First-principles data

RhCaGeSi2 [I4mm, No. 107] by AM05 -> enthalpy of formation -0.65 eV per atom
Sn3S2Se4 [Cm, No. 8] by vdW-DF-C09 (remark: doubtful: it includes the strain energy of another functional's geometry) -> enthalpy of formation -0.45 eV per atom
ZrTaAl4 [F-43m] by r²SCAN -> enthalpy of formation -0.42 eV per atom
Co-Rh-Ni compound CoRh2Ni [I-4m2, No. 119] by AM05 (remark: doubtful: it includes the strain energy of another functional's geometry) -> enthalpy of formation 0.09 eV per atom
KAlSi [P63/mmc] by r²SCAN -> enthalpy of formation -0.10 eV per atom
Mg-Y-Ir-Ga compound MgYIr2Ga2 [P-3m1, No. 164] by revTPSS -> enthalpy of formation -0.65 eV per atom
CuAg2C3N3S3 [Cm] by LDA -> enthalpy of formation 0.17 eV per atom
cesium rubidium lithium bromide CsRbLi3Br5 [Cm, No. 8] by WC -> enthalpy of formation -1.88 eV per atom